Calculated properties

We ran PET-OMat-S (machine-learned potential) on In3BN4 (space group P-43m) (at 3 GPa) and found that its volume is 12.6 Å³ per atom.
When CaGeF4 (space group Amm2) is calculated with DFT-r2SCAN, the transverse speed of sound in a polycrystal is 2.744 km/s and the elastic Debye temperature is 378.6 K.
When K2TiRuO6 (space group Fm-3m) is calculated with DFT-r2SCAN, the volume is 11.7 Å³ per atom.
As measured, unstrained TiO2 (brookite, Pbca) has a static permittivity of 78 (298 K, at 1 MHz). When brookite TiO2 (-0.8% uniaxial deformation along [001]) is calculated with DFT-r2SCAN, the static permittivity is 61.0.
We ran r2SCAN+D3(BJ)-ATM on ScAgSe2 (space group P-421m) and found that its mean electron mass is 1.12 electron masses.
We ran DFT-r2SCAN on Cs2ScAlTe4 (space group C2) and found that its mean electronic relative permittivity is 4.325 and its long-wavelength refractive index (mean over directions) is 2.080.
We ran DFT-HSE06 on ScInSnAl (space group Pmmm) and found that its volume is 21.4 Å³ per atom.
We ran DFT-r2SCAN on LiRhSe2 (space group R-3m) and found that its lattice constant a is 3.727 Å, its lattice constant c is 18.27 Å, its density is 6.068 g/cm³ and its mean distance to the nearest neighbour is 2.579 Å.
We ran HSE06+D3(BJ) on 1T-HfS2 (uniaxial strain ∥ [1-100]: +3.6%, transverse dimensions constant) and found that its calculated smallest direct gap is 2.614 eV.
We ran DFT-HSE06 on SrNiSn2Si (space group I4mm) and found that its energy of formation is -0.40 eV per atom.
We ran PET-MAD-S 1.6 (machine-learned potential) on K2GeSnBi2 (space group P3m1) and found that its elastic constant C44 is 13.74 GPa, its Poisson's ratio (Hill average) is 0.241, its longitudinal speed of sound in a polycrystal is 2.763 km/s, its transverse speed of sound in a polycrystal is 1.613 km/s and its elastic Debye temperature is 160.9 K.
When Na2InGaSe4 (space group I-4) (at 1.5 GPa) is calculated with PET-OMat-S (machine-learned potential) (remark: without LO-TO splitting), the top optical phonon is 248 cm⁻¹.
We ran r2SCAN+D3(BJ) on ordered VSe1.5Te0.5 (space group P-6m2) (with the lattice vectors of Mo2Se3Te) and found that its lowest optical phonon at the zone centre (negative if imaginary) is 14.32 cm⁻¹.
We ran DFT-PBEsol on Mg2Si2GeO8 (space group C2) (remark: without LO-TO splitting) and found that its top optical phonon is 768 cm⁻¹.
We ran r2SCAN0 on NaLiMg2I6 (space group Cm) and found that its calculated smallest direct gap is 5.383 eV.
When ordered Mg0.5Cd0.5O (space group R3m) (+3.6% (0001) biaxial strain) is calculated with rVV10, the energy relative to the unstrained cell is 17.74 meV/atom and the mean in-plane stress, positive in tension is 5.354 GPa.